DFT results

| formula | symmetry | method | G-modulus [GPa] | elastic modulus (E) [GPa] | experimental value |
|---|---|---|---|---|---|
| orthorhombic VAsO$_{3}$ | Pnma | r2SCAN+U | 84 | 213 | - |
| monoclinic Al$_{2}$Mg$_{3}$Si$_{3}$N$_{8}$ | P2$_{1}$ | r2SCAN+rVV10 | 109 | 275 | - |
| tetragonal Pt$_{7}$Ti | I4/mmm | r2SCAN | 85 | 231 | - |
| CrVO4-type InPO4 | Cmcm | r2SCAN | 58 | 146 | - |
| monoclinic Th$_{2}$NiS$_{4}$ | P2$_{1}$ | r2SCAN | 38 | 98 | - |
| GeNb2Mo4S12 | Pnnm | r2SCAN | 39 | 95 | - |
| monoclinic Fe$_{3}$WB$_{4}$ | Pm | r2SCAN | 160 | 395 | - |
| hexagonal Al$_{3}$Co | P6$_{3}$/mmc | r2SCAN | 80 | 202 | - |
| monoclinic Mg$_{3}$TeO$_{6}$ | C2/c | r2SCAN | 53 | 140 | - |
| Sr3Cu2Al2O5Se2 | I4/mmm | r2SCAN | 64 | 160 | - |
| cubic Ir$_{7}$Ca$_{4}$Ge$_{6}$ | Im-3m | r2SCAN | 87 | 216 | - |
| tetragonal In$_{2}$BaTe$_{4}$ | I422 | r2SCAN | 14 | 34 | - |
| monoclinic Be$_{2}$ZnKCsTe$_{4}$ | C2/m | r2SCAN+rVV10 | 13 | 34 | - |
| monoclinic Bi$_{4}$Y$_{2}$S$_{9}$ | C2/m | r2SCAN+rVV10 | 20 | 50 | - |
| Mg8MoCd7Sn15BAs32 | P1 | r2SCAN+rVV10 | 25 | 65 | - |
| monoclinic Bi$_{11}$InPd$_{6}$ | Cm | r2SCAN | 18 | 50 | - |
| orthorhombic YAlB$_{2}$O$_{6}$ | Ibam | r2SCAN | 53 | 140 | - |
| monoclinic La$_{3}$Ca$_{2}$N$_{4}$ | C2/m | r2SCAN | 49 | 122 | - |
| orthorhombic CoCaSi$_{2}$ | Cmcm | r2SCAN | 76 | 182 | - |
| rhombohedral Ir$_{2}$La$_{4}$Te | R-3m | r2SCAN+rVV10 | 22 | 55 | - |
| hexagonal NbTe$_{2}$ | P6$_{3}$/mmc | r2SCAN+rVV10 | 22 | 54 | - |
| LaCuTe2 | Pnma | r2SCAN+rVV10 | 26 | 68 | - |
| trigonal Mg$_{8}$Sc$_{24}$B$_{32}$F$_{3}$ | P3m1 | r2SCAN | 71 | 177 | - |
| trigonal ScGeO$_{3}$ | P-31m | r2SCAN | 53 | 139 | - |
| rhombohedral CdGe$_{3}$Se$_{4}$ | R3m | r2SCAN+rVV10 | 24 | 61 | - |
| triclinic Zr$_{16}$Hf$_{4}$O$_{37}$S | P1 | r2SCAN | 80 | 209 | - |
| MgPtGa2 | Cmcm | r2SCAN | 31 | 86 | - |
| hexagonal GeSi$_{6}$C$_{7}$ | P6$_{3}$ | r2SCAN | 195 | 453 | - |
| Rb2Zn2ThSeS4 | C2/c | r2SCAN | 14 | 36 | - |
| tetragonal In$_{5}$CuTe$_{8}$ | P-42m | r2SCAN+rVV10 | 16 | 41 | - |
| TiCo2Ni | P4/mmm | r2SCAN | 99 | 254 | - |
| cubic SrF$_{2}$ | - | r2SCAN | 36 | 92 | shear modulus 34.6 GPa (fluorite, 300 K, Hill average of single-crystal constants, ultrasonic pulse), Young's modulus 89.91 GPa (single crystal) |